Task: estimate the DFT-PBEsol result for ilmenite-type ZnGeO3 [R-3].
Answer: volume 9.9 Å³ per atom

Task: estimate the DFT-r2SCAN result for Pt₅Au [P2/m, No. 10].
Answer: DOS near E_F (about ±0.4 eV) 1.233 states/eV per atom and highest zone-center phonon frequency of the computed cell 188.1 cm-1

Q: What does vdW-DF-cx give for YSc2In3 [P4/mmm] (remark: doubtful: it includes the strain energy of another functional's geometry)?
A: The ΔH_f is -0.49 eV atom⁻¹.

Task: estimate the DFT-r2SCAN result for Ti₂W₂Co₂CuPt [Fmmm, No. 69].
Answer: ΔH_f -0.06 eV atom⁻¹

Task: estimate the GAM result for CdHg3Se2Te2 [Cmm2] (on the lattice of MgHg3Se2Te2).
Answer: computed energy band gap 0.00 eV

Task: estimate the HISS result for TiW₃ [P4/mmm, No. 123].
Answer: volume 15.6 Å³ per atom

Q: What does DFT-PBEsol give for LuSi₂NbO₈ [I4̄, No. 82]?
A: The m_h* (harmonic average over directions) is 1.500 m₀, the isotropic shear modulus μ (Hill approximation) is 102.0 GPa, the Hill Young's modulus E_H is 266.7 GPa, the C11 is 425.2 GPa and the C12 is 186.2 GPa.

Task: estimate the DFT-r2SCAN result for zinc blende gallium mononitride [F4̄3m, No. 216].
Answer: bulk modulus 197 GPa
As measured, GaN (P63mc) has a bulk modulus of 180 GPa.

Task: estimate the DFT-PBEsol result for Zn₇S₅SeTe [R3m, No. 160].
Answer: DOS near E_F (about ±0.4 eV) 0.150 states/eV per atom

Q: What does r2SCAN+rVV10 give for H₄NI phase III?
A: The volume is 13.2 Å³ per atom.

Q: What does DFT-HSE06 give for In3AlNAs3 [Cm]?
A: The volume is 22.9 Å³ per atom.

Q: What does rSCAN give for SrAlSi [P4/nmm] (remark: doubtful: it includes the strain energy of another functional's geometry)?
A: The ΔH_f is -0.33 eV atom⁻¹.

Q: What does DFT-PBEsol give for ordered CrIn₀.₅Ga₀.₅O₄ [Imm2, No. 44] (remark: without LO-TO splitting)?
A: The highest-frequency Γ mode without LO–TO splitting is 749 cm-1.

Task: estimate the PET-MAD-S 1.6+D3(BJ) (machine-learned potential) result for Sr₂PtSe [P4/mmm, No. 123].
Answer: lowest zone-centre optic mode frequency (negative when imaginary) 43.45 cm-1

Q: What does DFT-r2SCAN give for Ba4PI5 [C2/m]?
A: The mean interatomic distance between iodine and its 3 nearest neighbouring atoms is 3.496 Å.

Task: estimate the DFT-r2SCAN result for Cs2CaCl2I2 [I4/mmm] (+3% uniaxial strain along [100], other dimensions held).
Answer: computed E_g (direct) 4.946 eV

Task: estimate the r2SCAN+D3(BJ) result for infinite-layer barium cuprate.
Answer: DOS near E_F (about ±0.2 eV) 0.177 states/eV per atom and Fermi velocity averaged over the Fermi surface 6.869 10⁵ m/s

Task: estimate the DFT-PBEsol result for YZrAl [P4/nmm, No. 129].
Answer: volume 24.0 Å³ per atom

Task: estimate the DFT-HSE06 result for Ga₂Al₂NP₃ [C2, No. 5].
Answer: volume 17.5 Å³ per atom

Q: What does r2SCAN+D3(BJ)-ATM give for CsRbAu2F8 [Imm2]?
A: The average high-frequency dielectric constant is 2.513 and the long-wavelength index of refraction (isotropic average) is 1.585.

Task: estimate the DFT-HSE06 result for CsBeAs [P63/mmc].
Answer: electron effective mass m* 0.33 m₀

Task: estimate the DFT-PBEsol result for Y3PdZn2 [P-3m1].
Answer: volume 21.4 Å³ per atom

Task: estimate the PET-OMAD-S (machine-learned potential) result for HfRu₂Si [Fm3̄m, No. 225] (remark: without LO-TO splitting).
Answer: highest-frequency Γ mode without LO–TO splitting 257 cm-1

Q: What does DFT-PBEsol give for ordered Mg₂Ta₀.₅Nb₀.₅N₃ [Cm, No. 8] (at 2.5 GPa)?
A: The computed E_g (direct) is 1.843 eV.

Task: estimate the DFT-r2SCAN result for ordered Mg₀.₆Cd₀.₄O [C2/m, No. 12].
Answer: volumetric mass density 5.758 g/cm3, mean nearest-neighbor separation 2.150 Å, lattice parameter a 10.35 Å, b lattice parameter 3.114 Å, cell length c 7.778 Å and conventional unit cell angle β 119.7 °

Task: estimate the DFT-PBEsol result for BaCaSn₃O₈ [Cm, No. 8].
Answer: lowest zone-centre optic mode frequency (negative when imaginary) 100.6 cm-1, average high-frequency dielectric constant 3.851 and long-wavelength index of refraction (isotropic average) 1.962

Q: What does MACE-MPA-0 (machine-learned potential) give for Y₃AlN₄ [R3m, No. 160]?
A: The volume is 16.7 Å³ per atom.

Q: What does DFT-HSE06 give for TlPS₃ [Immm, No. 71] (on the lattice of CsPS3)?
A: The mean nearest-neighbor separation is 2.295 Å and the Tl-site bond length averaged over the 10 nearest neighbours is 3.729 Å.

Q: What does r2SCANh give for ordered Sn₀.₂₅Si₀.₇₅ [Cm, No. 8] (+3% biaxial strain in the (001) plane)?
A: The computed energy band gap is 0.78 eV.

Task: estimate the HISS result for Mg₅PdZn [P4/mmm, No. 123].
Answer: computed energy band gap 0.00 eV

Task: estimate the DFT-PBEsol result for LaNiBi₂ [P4/nmm, No. 129] (on the lattice of LaPdBi2).
Answer: lowest zone-centre optic mode frequency (negative when imaginary) -48.10 cm-1

Q: What does DFT-PBEsol give for TiMoCN [P-6] (on the lattice of ZrMoCN)?
A: The basal-plane ρ_e-ph at 300 K is 97.45 μΩ cm, the ρ_ph(300 K) along c is 110.3 μΩ cm, the λ_e-ph is 0.856 and the mean free path l_e of conduction electrons at 300 K is 1.915 nm.